Computed values

| Formula | Method | Smallest bond length between C of the adsorbate and Ir of the surface [Å] | Smallest bond length between H of the adsorbate and Ir of the surface [Å] | Longest C–C bond in the adsorbed species [Å] | Adsorbate C–H bond length [Å] |
|---|---|---|---|---|---|
| CH3CH2CH2CH(ads) on Ir(111) | rev-vdW-DF2 | 2.09 | 1.98 | 1.53 | 1.15 |